When the cyclo-CCCHCH(O)CHCH adsorption structure on Ir(100) is calculated with rev-vdW-DF2, the net Bader charge of the adsorbate is -0.81 e, the ΔΦ upon adsorption (1 adsorbate per 1.19 nm²) is -0.71 eV and the highest adsorbate normal-mode frequency (harmonic approximation) is 3079 cm-1.